{"formula": "monoclinic GeNi5Pt3Si3", "sg": "Pm, no. 6", "case": "neutral Pt monovacancy (V_Pt) (14-fold site), simulation box of 24 atoms", "xc": "HSE06", "near-Fermi-level density of states (DOS, window half-width ≈ 0.4 eV) [states/eV per atom]": 0.192}
{"formula": "(001)-oriented monoclinic Ge2Pt3Si2 surface", "sg": "C2/m, no. 12", "case": "slab thickness = 14.9 Å", "xc": "r2SCAN+SOC", "remark": "doubtful: it includes the strain energy of another functional's geometry", "surface formation energy [J/m^2]": 1.3}
{"formula": "CdHgAs4", "sg": "F222", "xc": "WC", "calculated band gap [eV]": 0.0}
{"formula": "monoclinic silver platinum fluoride (Ag3PtF7)", "sg": "Cm, no. 8", "case": "neutral F monovacancy (V_F) (site 2 of 5), simulation box of 33 atoms", "xc": "PBEsol", "average outward breathing displacement of the defect's nearest neighbours [Å]": -0.302, "max. displacement of host atoms [Å]": 0.584}
{"formula": "LaAl", "sg": "Cmcm", "xc": "r2SCAN", "length of lattice vector a [Å]": 9.474, "lattice constant b [Å]": 7.787, "lattice parameter c [Å]": 5.764}
{"formula": "(10-11)-oriented rhombohedral intermetallic Ag4In surface", "sg": "R-3m, no. 166", "case": "slab thickness = 7.7 Å", "xc": "LDA", "remark": "doubtful: it includes the strain energy of another functional's geometry", "surface formation energy [J/m^2]": 0.9}
{"formula": "orthorhombic titanium vanadium oxide (TiVO4)", "sg": "Pmma, no. 51", "case": "(001) surface, slab thickness = 9.4 Å", "xc": "PBEsol", "near-Fermi-level density of states (DOS, window half-width ≈ 0.2 eV) [states/eV per atom]": 0.480, "near-EF spin polarization [%]": 93.12, "largest single-site spin moment (m_max) [μB]": 0.840}
{"formula": "hexagonal lanthanum nickel germanide (LaNiGe)", "sg": "P6_3/mmc, no. 194", "case": "(11-20) surface, slab thickness = 8.2 Å", "xc": "HISS", "remark": "doubtful: it includes the strain energy of another functional's geometry", "surface formation energy [J/m^2]": 1.4}
{"formula": "hexagonal iron", "sg": "P6/mmm, no. 191", "measured": "Fe (γ (fcc), Fm-3m): ordered moment = 0.7 μB (for Fe, approximate, metastable γ-Fe at low temperature)", "xc": "PBEsol", "near-Fermi-level density of states (DOS, window half-width ≈ 0.2 eV) [states/eV per atom]": 1.755, "avg. Fermi velocity vF [10⁵ m/s]": 2.345, "largest single-site spin moment (m_max) [μB]": 0.000}
{"formula": "tetragonal calcium zirconium iron silicide (CaZrFe4Si4)", "sg": "P4/mmm, no. 123", "xc": "PBEsol+DMFT", "largest persistent d-electron local moment in the paramagnet [μB]": 0.394, "max. instantaneous d moment [μB]": 1.705}
{"formula": "Fr2Pd3Te4", "sg": "Fmmm", "case": "(110) surface, 8.9 Å film", "xc": "HSE06", "calculated band gap [eV]": 0.0}
{"formula": "(001)-oriented monoclinic potassium hexafluoroarsenate surface", "sg": "C2/m, no. 12", "case": "slab thickness = 8.4 Å", "xc": "HSE06", "calculated band gap [eV]": 8.5}
{"formula": "Sr4SeTe3", "sg": "Cmmm", "xc": "r2SCAN", "reciprocal of the direction-averaged inverse hole effective mass [m0]": 0.406, "modulus of rigidity (Hill average) [GPa]": 23.93, "Hill-averaged Young's modulus [GPa]": 59.04, "ν (Hill average)": 0.234, "longitudinal sound speed in the polycrystalline material [km/s]": 3.837, "vt (polycrystal) [km/s]": 2.262}
{"formula": "monoclinic intermetallic SrCaPd6Ga", "sg": "Cm, no. 8", "xc": "r2SCAN+rVV10", "cell volume per atom [Å³ per atom]": 18}
{"formula": "monoclinic vanadium selenide (V2Se3)", "sg": "Cm, no. 8", "case": "Ti-on-vanadium substitution (Ti_V) (site 2 of 3), 1/12 substitution", "xc": "r2SCAN+rVV10", "total magnetization of the cell [μB]": 23, "largest single-site spin moment (m_max) [μB]": 2.323}
{"formula": "wolframite-type scandium niobate", "sg": "P2/c, no. 13", "case": "Zn-on-Sc substitution (Zn_Sc), 1/8 substitution", "xc": "r2SCAN", "total magnetization of the cell [μB]": 1, "largest single-site spin moment (m_max) [μB]": 0.083}